First-principles data

* wurtzite gallium mononitride (No. 186), Re_Ga defect, N↑ − N↓ equivalent to 1 μB at q = +1 and 0 μB at q = 0: r2SCAN meta-GGA (remark: one charge would lose its carrier to a band; from an extrapolated curve; such barriers missed their lab check, and real ones can be far lower) classical capture barrier from the configuration-coordinate curves (hole capture at charge 0) 2.13 eV
* reaction Rh(acac)3(g) + 3 AlH3(N(CH3)3)(g) → Rh(s) + 3 AlH2(acac)(g) + 3 N(CH3)3(g) + 3/2 H2(g), acac: acetylacetonate: optB88-vdW//rev-vdW-DF2 (remark: this method missed its lab check, putting depositions too far uphill) electronic reaction energy -3.78 eV, reaction free energy with each gas at 1 bar (200 °C) -6.58 eV, reaction free energy with each gas at 1 bar (300 °C) -7.10 eV, reaction free energy with each gas at 1 bar (400 °C) -7.62 eV
* MoSi2 (I4/mmm), free-standing 1.81 nm thick (110) film, 8 atomic layers, with 5.6 F atoms/nm² adsorbed in an ordered layer on the top face, 300 K, current along [1-1-1], by projection on atomic spheres: r2SCAN meta-GGA share of the ballistic conductance (on the adsorbed F) 1.4 %, share of the ballistic conductance (layer 1 from the top, Mo/Si) 33.9 %, share of the ballistic conductance (layer 2 from the top, Mo/Si) 8.2 %, share of the ballistic conductance (layer 3 from the top, Mo/Si) 5.7 %, share of the ballistic conductance (layer 4 from the top, Mo/Si) 4.6 %, share of the ballistic conductance (layer 5 from the top, Mo/Si) 4.3 %
* monoclinic (P21/c) HfO2 with Gd on 12.5% of the cation sites and Ta on 12.5% of the cation sites, stress-free, one quasi-random Hf24Gd4Ta4O64 cell: r2SCAN+rVV10 mean Bader charge of Gd 2.19 e, mean Bader charge of Hf 2.72 e, mean Bader charge of Ta 3.03 e, mean Bader charge of O -1.35 e
* zinc-blende gallium monoarsenide (No. 216), Ru_Ga defect: r2SCAN meta-GGA Bader charge of the Ru atom (defect charge +1) 0.15 e, Bader charge of the Ru atom (defect charge 0) 0.11 e
* one Bi atom on free-standing pristine monolayer 1H-MoSe2: RPBE on r2SCAN+rVV10 geometries (remark: not checked against measurements; assumes that the spin changes freely) barrier to pass through the sheet from where it lands 6.00 eV
* zinc-blende Si0.5Ge0.5 (No. 216), Se_Si defect, ordered alloy, ground-state structure in each charge state: DD-r2SCAN (remark: not checked against measurements) isotropic principal value of the elastic dipole (positive if it expands the crystal) (charge +2, Fermi level at the valence band top) 5.2 eV
* NCO⁻ loss from Hf(NCO)2⁻ to form Hf(NCO) in the gas phase: ωB97M-V//ωB97X-D3(BJ) (remark: not checked against measurements) dissociation energy at 0 K 3.10 eV